1. Na2H(OH) [Pm]: PBEsol formation energy -0.9 eV/atom
2. cesium cadmium carbide (Cs₄CdC₁₆) [P3̄m1, #164], wavelength: 633, thickness: 10: PBEsol redness (a*) 39, CIE 1976 colour parameter b* 15, CIE 1976 a,b chroma 42, solar-weighted absorptance of a planar surface 56 %, visible light transmittance of a film 10 nm thick 90 %, width of the energy window where the principal components of Re ε differ in sign 0.00 eV
3. Sr₃Si₃H₂ [Cmcm, #63]: PBEsol lowest Drude plasma frequency in any crystal direction 1.16 eV, maximum plasma frequency over all directions 4.04 eV, root-mean-square Fermi speed ⟨v_F²⟩^(1/2) 4.18 10⁵ m/s, bulk resistivity times mean free path, ρ_0λ 30.1 10⁻¹⁶ Ω m², (ρλ)_min (best transport axis) 15.8 10⁻¹⁶ Ω m², ρλ figure of merit along the least favorable axis 105.9 10⁻¹⁶ Ω m²
4. CsCd4As2I3 [P42/mmc]: HSE06 computed direct gap E_g^dir 1.83 eV, computed band gap in the presence of spin-orbit coupling 1.68 eV